DFT results

## Cd4MgTe5 (I-4m2, tetragonal)
r2SCAN+rVV10 results
average self-force constant of Mg: 80 N/m
average self-force constant of Cd: 77 N/m
average self-force constant of Te: 102 N/m

## HgCu2SiSe3S (Cm, monoclinic)
r2SCAN results
phonon free energy at 200 K: 3 meV per atom

## Cr2VS4 (C2/m)
r2SCAN results
maximum phonon gap: 19 cm-1

## monoclinic AlNbO4 (C2/m), interstitial Nb, in the growth that favours it most
r2SCAN with HSE06 band edges results
defect formation energy of the +5 charge state for EF at the valence band edge: -10.02 eV
defect formation energy of the +4 charge state for EF at the valence band edge: -8.00 eV
defect formation energy of the +3 charge state for EF at the valence band edge: -5.80 eV
defect formation energy of the +2 charge state for EF at the valence band edge: -2.91 eV
defect formation energy of the +1 charge state for EF at the valence band edge: 0.85 eV

## Au2PdNa6 (R-3m, rhombohedral)
r2SCAN results
principal component of the electric field gradient at the gold site: -21.4 ×10²¹ V/m²
η of the EFG at Au: 0.00

## cubic PbTe(100) with a cubic In2O3(100) overlayer
r2SCAN+rVV10 with HSE06 band edges results
remark: this method missed its lab check
barrier height for electrons going from the substrate to the film: -0.43 eV

## Sc4Ir2Au (R-3m), 197Au Mössbauer spectrum
r2SCAN results
Au quadrupole splitting: -0.14 mm/s
principal component of the electric field gradient at the gold site: -1.36 ×10²¹ V/m²
η of the EFG at Au: 0.00

## IrNi2 (P-3m1, trigonal), recoil-free γ-ray resonance absorption by iridium-193
r2SCAN results
Ir quadrupole splitting: 1.20 mm/s
principal component of the electric field gradient at the iridium site: 7.79 ×10²¹ V/m²
η of the EFG at Ir: 0.00

## cubic LaZn(111) deposited on orthorhombic W2C(010)
r2SCAN+rVV10 results
work of separation W_sep: 3.71 J m⁻²
shortest nearest-neighbour distance across the interface: 2.14 Å
Φ(film) − Φ(substrate): -1.00 eV

## Cd2Sn2Sb3P (C2)
r2SCAN+rVV10 results
root-mean-square displacement of cadmium atoms along a at 298 K: 0.148 Å
rms displacement of Cd along the b axis at 298 K: 0.142 Å
rms displacement of Cd along c at 298 K: 0.144 Å
root-mean-square displacement of tin atoms along a at 298 K: 0.111 Å
rms displacement of Sn along the b axis at 298 K: 0.116 Å
rms displacement of Sn along c at 298 K: 0.118 Å

## GaV4SiN2 (P-6m2, hexagonal)
r2SCAN + SOC results
anisotropy constant K: 0.015 MJ/m³
magnetic anisotropy energy (MAE): 0.0022 meV per magnetic atom

## GeOSe (P21/c, monoclinic)
r2SCAN+rVV10 results
root-mean-square displacement of germanium atoms along a at 298 K: 0.128 Å
rms displacement of Ge along the b axis at 298 K: 0.107 Å
rms displacement of Ge along c at 298 K: 0.097 Å
root-mean-square displacement of oxygen atoms along a at 298 K: 0.139 Å
rms displacement of O along the b axis at 298 K: 0.114 Å
rms displacement of O along c at 298 K: 0.174 Å

## Ir2RuLa6 (P21/c, monoclinic), recoil-free γ-ray resonance absorption by iridium-193
r2SCAN results
Ir quadrupole splitting: -3.34 mm/s
principal component of the electric field gradient at the iridium site: -21.6 ×10²¹ V/m²
η of the EFG at Ir: 0.18

## GaAuTe2 (P1, triclinic)
r2SCAN+rVV10 results
principal component of the electric field gradient at the gold site: 38.8 ×10²¹ V/m²
η of the EFG at Au: 0.11
size of the Au NMR quadrupolar coupling CQ: 513 MHz
highest NQR transition frequency for Au: 257 MHz

## GaAuNi4 (C2/m, monoclinic), recoil-free γ-ray resonance absorption by gold-197
r2SCAN results
Au quadrupole splitting: 1.05 mm/s
principal component of the electric field gradient at the gold site: 9.89 ×10²¹ V/m²
η of the EFG at Au: 0.02

## MgIr4B4 (P42/n)
r2SCAN results
size of the Ir NMR quadrupolar coupling CQ: 350 MHz
highest NQR transition frequency for Ir: 178 MHz